Crystal	Case	Theory	Remark	EFS relative to neutral site + H2S(g) [eV]
missing O atom near the interface of amorphous SiO2 with amorphous InGaZnO4, atomistic model 2	1.8 Å into the amorphous SiO2 from interface 1, total charge 0, reaction: among the atoms of Si-Si + H2S, a step that breaks In-O, In-O, In-O, Zn-O, O-H, Si-S and S-H and forms Ga-O, In-O, In-O, In-O, In-O, In-S, Zn-S, Zn-O, O-H, Si-S and Si-H	r2SCAN	one path at one site in one model; may include a change elsewhere in the stack; not checked against measurements	-3.32